CaF₂(111), reaction Ca* + 2 F* + CH4(g) → Ca vacancy + CaF(CH3)(g) + HF(g) at a top Ca atom (originally bonded to 7 F), 1.52 nm² supercell
functional: rev-vdW-DF2//r2SCAN+rVV10
remark: r2SCAN+rVV10 missed its lab check on which materials etch
overall reaction energy per atom removed: 8.62 eV

HfZrO4 (Cmmm), Na on Zr's site
functional: r2SCAN with HSE06 band edges + a polaron self-interaction correction
remark: a charge may not be stable
zero phonon line (electron capture at charge -2): 4.25 eV
relaxation energy (electron capture at charge -2): 1.40 eV
mean phonon energy (electron capture at charge -2): 51 meV
lower bound on the Huang Rhys factor (electron capture at charge -2): 27.4
classical barrier to nonradiative capture (electron capture at charge -2): 1.46 eV
emission width at 300 K (electron capture at charge -2): 0.72 eV

amorphous In-Zn oxide (In:Zn = 1:3), Zn atom (bonded to 4 O; 3.93 Å from the defect) at an O vacancy holding one H (charge -1; as H on metal; the missing O was bonded to 1 In and 3 Zn; nearest metals In at 1.4 Å, Zn at 1.8 Å, Zn at 2.1 Å, Zn at 2.7 Å and Zn at 3.3 Å)
functional: r2SCAN meta-GGA
remark: such values missed their lab check; a learned potential made the glass; it may ionize in a larger cell; metals trap two of the electrons, and in HSE06 such forms are almost never as stable as charge +1
quadrupole coupling C_Q of ⁶⁷Zn: 16.0 MHz
field-gradient asymmetry η: 0.46

amorphous oxide with a metal composition of In:Ga:Zn = 3:1:2, O atom (bonded to 3 In and 1 Zn at 2.02 to 2.26 Å) (the 3rd highest in coupling of 3 such), melt-quench model no. 4, without defects
functional: r2SCAN meta-GGA
remark: such values missed their lab check; a learned potential made the glass
quadrupole coupling C_Q of ¹⁷O: -2.10 MHz
field-gradient asymmetry η: 0.38

bare TiN(100), N atom (in C2H6N; bonded to 2 C, and to Ti of the surface) of the adsorbed product of the step Hf(NMe2)4 → Hf(NMe2)3* + NMe2*, coverage 0.86 per nm²
functional: r2SCAN ΔSCF on r2SCAN+rVV10 geometries
remark: its lab check passed, but had no case like this; the program warned about the relaxation's electronic state; the product may have lower forms; the hole is probably overscreened in this small cell
core-level N 1s binding energy (from the Fermi level, calibrated to one measured line): 398.01 eV
core-level N 1s binding-energy shift (relative to the substrate's own line): 0.79 eV
final-state (screening) part of the N 1s shift (relative to the substrate's own line): 1.05 eV

Al on free-standing pristine 1L 1H-MoS₂ under +6% biaxial strain (tensile), transition state for permeation through the layer
functional: r2SCAN+rVV10
distance from the sheet's mid-plane: 0.91 Å
Bader charge of Al: 2.26 e
Hirshfeld moment of Al: 0.06 μB
net spin moment: 1 μB
shortest Al-S distance: 2.14 Å
shortest Al-Mo distance: 2.52 Å

Si-terminated hexagonal MoSi₂(101̄1) with adsorbed MoOI₂
functional: detailed balance with unit sticking on RPBE//rev-vdW-DF2
remark: the same calculation in rev-vdW-DF2 missed its lab check on binding energies
log10 of the desorption rate constant in s⁻¹ (200 °C): -10.5
log10 of the desorption rate constant in s⁻¹ (300 °C): -5.3
log10 of the desorption rate constant in s⁻¹ (400 °C): -1.7

amorphous In-Ga oxide (In:Ga = 1:1), In atom (bonded to 5 O at 2.02 to 2.30 Å), defect-free, quenched sample 3
functional: r2SCAN meta-GGA
remark: such values missed their lab check, which had only other elements; a learned potential made the glass; the sign means little, as η is near 1
quadrupole coupling C_Q of ¹¹⁵In: -188 MHz
field-gradient asymmetry η: 0.90

gaseous TaCl4I, name: tetrachloroiodotantalum
functional: binary-encounter-Bethe (BEB) theory on Hartree-Fock orbitals with an ωB97M-V threshold
remark: not checked against measurements; Hartree-Fock's electronic state may differ from DFT's
total electron-impact ionization cross section at 10 eV: 0.0302 Å²
total electron-impact ionization cross section at 12 eV: 0.545 Å²
total electron-impact ionization cross section at 15 eV: 2.67 Å²
total electron-impact ionization cross section at 20 eV: 7.87 Å²
total electron-impact ionization cross section at 30 eV: 14.4 Å²
total electron-impact ionization cross section at 50 eV: 19.3 Å²

Si(111) with one H bonded to every outermost Si atom, etch step (*Si)SiCl3 → *SiCl + SiCl2(g) (SiCl2 leaving), 1.15 nm² supercell
functional: HSE06-D3(BJ)//r2SCAN+rVV10
remark: r2SCAN+rVV10 missed its lab check on barriers
activation barrier: 1.93 eV
reverse barrier (from the adsorbed products): 0.21 eV
overall barrier (largest rise from any state to a later one, desorption included): 2.14 eV

a-Si₂N₂O, reaction Si-O + HCl → Si-Cl + H-O of one molecule with one Si-O bond, at one 1.64 Å bond picked as typical, with the attacked Si bonded to 1 O and 3 N, and the leaving O to 2 Si at an angle of 126° to the bond, before the molecule comes
functional: r2SCAN+rVV10
remark: a learned potential made the glass
Bader charge of the attacked Si: 3.12 e
Bader charge of the leaving O: -1.63 e

bare β-Ga2O3(010), reaction Ga* + CF3COOH(g) → Ga(CF3COO)* + H* (on O) at a top Ga atom (originally bonded to 3 O), 1.37 nm² cell
functional: r2SCAN+rVV10
remark: not checked against measurements; the surface is metastable, as it has a lower form
reaction energy of the ligand's uptake: -3.49 eV